DFT results

Calculations on cleavage on the (0001) plane of Re in P63/mmc with r2SCAN (remark: this method missed its lab check; in r2SCAN the structure is unstable, or nearly so, even before it's strained; may depend on the slab's thickness; leaves out plastic flow and lattice trapping) yield a critical mode-I stress intensity factor from the Griffith criterion of 1.76 MPa m^0.5.

With r2SCAN, we obtain for cleavage on the (110) plane of NiSi in Pnma (MnP-type structure, axes b < a < c) (remark: this method missed its lab check; leaves out plastic flow and lattice trapping) a mode I critical stress intensity factor from the Griffith criterion, minimized over crack-front directions of 0.94 MPa m^0.5 and a highest mode-I Griffith critical stress intensity K_G among all crack-front directions of 1.03 MPa m^0.5.